Computed values

r2SCAN meta-GGA gives P bound to a monovacancy in Ta (tantalum) [Im-3m, No. 229] (P next to 14 Ta) (remark: not checked against measurements) an interstitial P–vacancy binding energy without zero-point correction (positive = attractive) of 3.77 eV and a binding energy Eb between the vacancy and the P interstitial (zero-point vibrations included, positive if binding is favourable) of 3.83 eV.